According to DFT (PBEsol), the (100) surface of silver tetrathiophosphate (Ag3PS4) [Pmn2_1, orthorhombic] (15.1 Å slab) has a surface energy of 0.3 J/m2.

At the SevenNet-l3i5 (machine-learned potential) level, the (110) surface of HfSnS4 [I4_1/a, tetragonal] (4.4 Å slab) shows a surface energy of 0.2 J/m2.

According to PET-OMat-S (machine-learned potential), the (010) surface of Ni3P2Cl2 [C2/m] (4.7 Å film) has a surface energy of 0.4 J/m2.

At the DFT-LDA level, the (001) surface of AuCd-type MoPt (19.6 Å slab) shows a surface energy of 2.6 J/m2.

At the DFT-LDA level, the (100) surface of TiO2-II [Pbcn] (4.5 Å film) shows a surface energy of 1.6 J/m2. Measurements on TiO2 (rutile, P42/mnm) find a mean surface energy of 2.2 J/m² (calorimetry).

At the DFT (PBEsol) level, the (100) surface of CaLaAlO4 [I4mm, tetragonal] (5.6 Å slab) shows a surface energy of 1.5 J/m2.

At the DFT (PBE) level, the (110) surface of fcc indium (11.8 Å slab) shows a surface energy of 0.4 J/m2. Measurements on In (I4/mmm) find a mean surface energy of 0.63 J/m² (generally measured just below melting point).

At the PET-OMat-S (machine-learned potential) level, the (010) surface of ordered TiSi0.5Ge0.5 [P-6m2, hexagonal] (7.0 Å slab) shows a surface energy of 1.4 J/m2.

At the MACE-MPA-0 (machine-learned potential) level, the (111) surface of Co [Fm-3m] (8.0 Å film) shows a surface energy of 2.3 J/m2. In the lab, Co (Fm-3m) shows a mean surface energy of 2.282 J/m² (high temperature, near melting point).

According to r2SCAN meta-GGA, the (100) surface of ZrCuSiAs [P4/nmm, tetragonal] (5.5 Å slab) has a surface energy of 1.9 J/m2.

At the rev-vdW-DF2 level, the (110) surface of Ti2PdZn [P4/mmm, tetragonal] (4.5 Å slab) (remark: doubtful: it includes the strain energy of another functional's geometry) shows a surface energy of 1.7 J/m2.

According to PET-OMat-S (machine-learned potential), the (110) surface of MgHg2 [I4/mmm, tetragonal] (13.8 Å slab) has a surface energy of 0.2 J/m2.

At the DFT (PBEsol) level, the (001) surface of tetragonal scheelite BiVO4 [I41/a] (8.7 Å film) shows a surface energy of 0.5 J/m2.

According to DFT-LDA, the (11-20) surface of MnBi [P63/mmc] (8.6 Å film) (remark: doubtful: it includes the strain energy of another functional's geometry) has a surface energy of 1.0 J/m2.

At the optB88-vdW level, the (11-20) surface of ordered Hg0.5Zn0.5S0.5Se0.5 [P3m1, trigonal] (4.1 Å slab) (remark: doubtful: it includes the strain energy of another functional's geometry) shows a surface energy of 0.3 J/m2.

At the DFT (PBEsol) level, the (110) surface of monteponite (cadmium(II) oxide) (10.1 Å slab) (remark: doubtful: it includes the strain energy of another functional's geometry) shows a surface energy of 1.3 J/m2. When CdO (Fm-3m) is measured, the mean surface energy is 0.5 J/m² (rough surface enthalpy from heat of dissolution of powder, heat of solution calorimetry).

According to PET-OMAD-S (machine-learned potential), the (010) surface of Ru2P [Pnma] (5.8 Å film) has a surface energy of 2.4 J/m2.

According to MACE-MPA-0 (machine-learned potential), the (001) surface of rock-salt tantalum monocarbide [Fm-3m, cubic] (11.2 Å slab) has a surface energy of 1.9 J/m2. Experimentally, TaC (phase not stated) has a mean surface energy of 1.29 J/m² (1373 K).

At the MACE-MPA-0 (machine-learned potential) level, the (010) surface of ReCoP [Pnma, orthorhombic] (5.7 Å slab) shows a surface energy of 2.5 J/m2.

At the rSCAN level, the (001) surface of gold (Au) (8.2 Å slab) (remark: doubtful: it includes the strain energy of another functional's geometry) shows a surface energy of 1.0 J/m2. Experiment gives Au (Fm-3m) a mean surface energy of 1.41 J/m² (near melting point).

At the PET-OMat-S (machine-learned potential) level, the (100) surface of SrBiO2Cl [Cmcm, orthorhombic] (5.7 Å slab) shows a surface energy of 0.7 J/m2.

According to DFT-LDA, the (010) surface of YNiC2 [Amm2] (4.5 Å film) (remark: doubtful: it includes the strain energy of another functional's geometry) has a surface energy of 2.5 J/m2.

At the DFT (PBEsol) level, the (110) surface of iridium dioxide (IrO2) [P4_2/mnm, tetragonal] (12.6 Å slab) shows a surface energy of 1.7 J/m2.

According to PBE+D3(BJ), the (001) surface of magnesium metasilicate (MgSiO3) [C2/m, monoclinic] (11.1 Å slab) (remark: doubtful: it includes the strain energy of another functional's geometry) has a surface energy of 1.8 J/m2.

At the DFT (PBEsol) level, the (100) surface of In2AlP2Sb [Imm2, orthorhombic] (10.5 Å slab) shows a surface energy of 0.6 J/m2.

According to MACE-MPA-0 (machine-learned potential), the (11-20) surface of 2H-AuAlO2 (4.4 Å slab) has a surface energy of 1.2 J/m2.

According to MACE-MPA-0 (machine-learned potential), the (010) surface of VCoSi [Pnma] (3.5 Å film) has a surface energy of 2.4 J/m2.

According to DFT (PBE), the (001) surface of MnFe6 [C2/m] (11.3 Å film) (remark: doubtful) has a surface energy of 2.6 J/m2.

According to RPBE, the (001) surface of rock-salt tin monoselenide (15.1 Å slab) has a surface energy of 0.1 J/m2.

At the SevenNet-0 (machine-learned potential) level, the (110) surface of NiSi2 [Fm-3m] (9.6 Å film) shows a surface energy of 0.8 J/m2.

At the SevenNet-0+D3(BJ) (machine-learned potential) level, the (110) surface of indium(III) phosphide (InP) (6.3 Å slab) shows a surface energy of 0.7 J/m2. As measured, the (110) surface of InP (F-43m) has a surface energy of 0.86 J/m² (single crystal, (110) face, indentation bend fracture).

According to DFT (PBE), the (001) surface of IrCoSi2 [P2_1, monoclinic] (4.6 Å slab) has a surface energy of 1.5 J/m2.